{"formula": "TaW2C", "sg": "Cmmm", "xc": "DFT-PBEsol", "calculated E_gap [eV]": 0.00}
{"formula": "CaAl2SiO6", "sg": "Cc, No. 9", "xc": "HSEsol", "calculated E_gap [eV]": 6.53}
{"formula": "TlH2N", "sg": "P21/m, No. 11", "case": "+1.5% biaxial strain in the (001) plane, other dimensions held", "xc": "mBJ", "remark": "doubtful: a control may not isolate what it is meant to, or may not be quite as described", "calculated E_gap [eV]": 1.47}
{"formula": "Sc3C2", "sg": "P-3m1, No. 164", "xc": "DFT-HSE06", "calculated E_gap [eV]": 0.00}
{"formula": "HfTiSe4", "sg": "C2/c", "xc": "HSE06+D3(BJ)", "remark": "doubtful: the cells may differ in a second way, such as a distortion that only some of them made, so their differences needn't come from the stated change", "calculated E_gap [eV]": 0.55}
{"formula": "Ba2TlNbO6", "sg": "R-3", "case": "+0.8% uniaxial strain along [0001]", "xc": "DFT-HSE06", "calculated E_gap [eV]": 3.69}
{"formula": "C4H10Se", "sg": "P1, No. 1", "xc": "rVV10", "calculated E_gap [eV]": 3.31}
{"formula": "Ga2O3", "sg": "Pnma, No. 62", "case": "+1.5% uniaxial strain along [100]", "xc": "HSE06+D3(BJ)", "calculated E_gap [eV]": 3.28, "expt.": "unstrained Ga2O3 (β, C2/m): band gap 4.7 eV (approximate)"}